First-principles data

According to r2SCAN+rVV10, a C dangling bond (backed by three Si) near the interface of nitrided SiO2 on the polar faces of 4H-SiC (0.9 Å into the 4H-SiC from interface 2, the C face, (000-1), of 4H-SiC against nitrided SiO2, total charge 0, reaction: C-H + H′2 → C-H′ + HH′) (remark: one path at one site in one model; the same calculation in HSE06 missed its lab check) has a forward barrier of 2.44 eV, a reverse barrier of 2.45 eV and a reaction energy (final less initial state) of 0.00 eV.